{"formula": "InP (indium(III) phosphide)", "case": "P-site Si (SiP), spin-1/2 center with charge 0, near-Cs symmetry", "xc": "r2SCAN on HSE06 geometries", "remark": "sensitive to the k-mesh", "sum of In atomic spin populations [electrons]": 0.11, "sum of P atomic spin populations [electrons]": 0.68, "sum of Si atomic spin populations [electrons]": 0.21}
{"formula": "cubic indium(III) oxide", "case": "In-site Ir (IrIn), q = +3, S = 3/2, 6-fold coordinated In site with a mean O–In distance of 2.18 Å, approximate S6 symmetry", "xc": "HSE06", "sum of In atomic spin populations [electrons]": 0.04, "sum of Ir atomic spin populations [electrons]": 1.64, "sum of O atomic spin populations [electrons]": 1.32}